Simulation summary

Rh₂NdP₂ (No. 129) was studied in r²SCAN, where its interband part of Im ε(ω) at a photon energy of 3 eV equals 14 and its interband part of Im ε(ω) at a photon energy of 5 eV equals 8.5.

Within r²SCAN, RhInBa₂O₆ (No. 225) is found to have an interband part of Im ε(ω) at a photon energy of 3 eV of 2.1 and an interband part of Im ε(ω) at a photon energy of 5 eV of 4.7.

Within r²SCAN, ZnAu₂Ag (No. 65) is found to have an interband part of Im ε(ω) at a photon energy of 3 eV of 7.7 and an interband part of Im ε(ω) at a photon energy of 5 eV of 4.1.

PtCa₃Sr (No. 65) was studied in r²SCAN, where its interband part of Im ε(ω) at a photon energy of 0.5 eV equals 79, its interband part of Im ε(ω) at a photon energy of 0.75 eV equals 43, its interband part of Im ε(ω) at a photon energy of 1 eV equals 29, its interband part of Im ε(ω) at a photon energy of 1.25 eV equals 19, its interband part of Im ε(ω) at a photon energy of 1.5 eV equals 13 and its interband part of Im ε(ω) at a photon energy of 2 eV equals 7.1.

Within r²SCAN, Au₆MgCa (No. 25) is found to have an interband part of Im ε(ω) at a photon energy of 0.5 eV of 95, an interband part of Im ε(ω) at a photon energy of 0.75 eV of 63, an interband part of Im ε(ω) at a photon energy of 1 eV of 39, an interband part of Im ε(ω) at a photon energy of 1.25 eV of 26, an interband part of Im ε(ω) at a photon energy of 1.5 eV of 19 and an interband part of Im ε(ω) at a photon energy of 2 eV of 8.7.

Ta4RhC2 (Cmcm) was studied in r²SCAN, where its interband part of Im ε(ω) at a photon energy of 3 eV equals 14 and its interband part of Im ε(ω) at a photon energy of 5 eV equals 13.

SnGaPdIrSr (No. 129) was studied in r²SCAN, where its interband part of Im ε(ω) at a photon energy of 3 eV equals 8.1 and its interband part of Im ε(ω) at a photon energy of 5 eV equals 5.4.

In₃AuRh₂Mg₃ (No. 189) was studied in r²SCAN, where its interband part of Im ε(ω) at a photon energy of 3 eV equals 17 and its interband part of Im ε(ω) at a photon energy of 5 eV equals 7.2.

Within r²SCAN, Ga₂Pt₃Pd (No. 26) is found to have an interband part of Im ε(ω) at a photon energy of 0.5 eV of 55, an interband part of Im ε(ω) at a photon energy of 0.75 eV of 42, an interband part of Im ε(ω) at a photon energy of 1 eV of 34, an interband part of Im ε(ω) at a photon energy of 1.25 eV of 37, an interband part of Im ε(ω) at a photon energy of 1.5 eV of 34 and an interband part of Im ε(ω) at a photon energy of 2 eV of 21.

Ti6InAl (P-6m2) was studied in r²SCAN, where its interband part of Im ε(ω) at a photon energy of 3 eV equals 15 and its interband part of Im ε(ω) at a photon energy of 5 eV equals 6.7.

Within r2SCAN+U, OsMnNa₂O₆ (No. 87) is found to have an interband part of Im ε(ω) at a photon energy of 0.5 eV of 3.3, an interband part of Im ε(ω) at a photon energy of 0.75 eV of 3.2, an interband part of Im ε(ω) at a photon energy of 1 eV of 2.5, an interband part of Im ε(ω) at a photon energy of 1.25 eV of 1.8, an interband part of Im ε(ω) at a photon energy of 1.5 eV of 2.1 and an interband part of Im ε(ω) at a photon energy of 2 eV of 4.6.

Within r²SCAN, Zr₅HfP₆ (No. 12) is found to have an interband part of Im ε(ω) at a photon energy of 3 eV of 11 and an interband part of Im ε(ω) at a photon energy of 5 eV of 9.5.

Nb₄Ta₂Si₅ (No. 72) was studied in r²SCAN, where its interband part of Im ε(ω) at a photon energy of 0.5 eV equals 84, its interband part of Im ε(ω) at a photon energy of 0.75 eV equals 49, its interband part of Im ε(ω) at a photon energy of 1 eV equals 38, its interband part of Im ε(ω) at a photon energy of 1.25 eV equals 33, its interband part of Im ε(ω) at a photon energy of 1.5 eV equals 27 and its interband part of Im ε(ω) at a photon energy of 2 eV equals 19.

In₂RhMg₂ (No. 141) was studied in r²SCAN, where its interband part of Im ε(ω) at a photon energy of 0.5 eV equals 63, its interband part of Im ε(ω) at a photon energy of 0.75 eV equals 33, its interband part of Im ε(ω) at a photon energy of 1 eV equals 25, its interband part of Im ε(ω) at a photon energy of 1.25 eV equals 23, its interband part of Im ε(ω) at a photon energy of 1.5 eV equals 20 and its interband part of Im ε(ω) at a photon energy of 2 eV equals 16.

Within r²SCAN, Sc3ZrO (P4/mmm) is found to have an interband part of Im ε(ω) at a photon energy of 3 eV of 9.6 and an interband part of Im ε(ω) at a photon energy of 5 eV of 5.5.

Within r²SCAN, AlFe₃ (No. 139) is found to have an interband part of Im ε(ω) at a photon energy of 3 eV of 15 and an interband part of Im ε(ω) at a photon energy of 5 eV of 5.7.

Within r²SCAN, Bi₄RhNi₂ (No. 12) is found to have an interband part of Im ε(ω) at a photon energy of 3 eV of 17 and an interband part of Im ε(ω) at a photon energy of 5 eV of 5.9.

PdSnAs (P21/c) was studied in r²SCAN, where its interband part of Im ε(ω) at a photon energy of 3 eV equals 22 and its interband part of Im ε(ω) at a photon energy of 5 eV equals 7.1.

Within r²SCAN, La3In4Al2 (C2/m) is found to have an interband part of Im ε(ω) at a photon energy of 3 eV of 15 and an interband part of Im ε(ω) at a photon energy of 5 eV of 8.4.

CaSb2 (Cmcm) was studied in r2SCAN+rVV10, where its interband part of Im ε(ω) at a photon energy of 0.5 eV equals 46, its interband part of Im ε(ω) at a photon energy of 0.75 eV equals 41, its interband part of Im ε(ω) at a photon energy of 1 eV equals 29, its interband part of Im ε(ω) at a photon energy of 1.25 eV equals 22, its interband part of Im ε(ω) at a photon energy of 1.5 eV equals 18 and its interband part of Im ε(ω) at a photon energy of 2 eV equals 14.

Within r2SCAN+rVV10, La4ThP5 (I4/m) is found to have an interband part of Im ε(ω) at a photon energy of 0.5 eV of 1.4, an interband part of Im ε(ω) at a photon energy of 0.75 eV of 0.51, an interband part of Im ε(ω) at a photon energy of 1 eV of 0.30, an interband part of Im ε(ω) at a photon energy of 1.25 eV of 0.52, an interband part of Im ε(ω) at a photon energy of 1.5 eV of 3.1 and an interband part of Im ε(ω) at a photon energy of 2 eV of 7.9.

Within r²SCAN, BiPt₆Sc₁₂ (No. 204) is found to have an interband part of Im ε(ω) at a photon energy of 3 eV of 12 and an interband part of Im ε(ω) at a photon energy of 5 eV of 9.1.

Within r²SCAN, IrFe₂Cr (No. 139) is found to have an interband part of Im ε(ω) at a photon energy of 0.5 eV of 35, an interband part of Im ε(ω) at a photon energy of 0.75 eV of 23, an interband part of Im ε(ω) at a photon energy of 1 eV of 22, an interband part of Im ε(ω) at a photon energy of 1.25 eV of 27, an interband part of Im ε(ω) at a photon energy of 1.5 eV of 32 and an interband part of Im ε(ω) at a photon energy of 2 eV of 29.

Zn₄PtBa (No. 51) was studied in r²SCAN, where its interband part of Im ε(ω) at a photon energy of 3 eV equals 8.0 and its interband part of Im ε(ω) at a photon energy of 5 eV equals 5.7.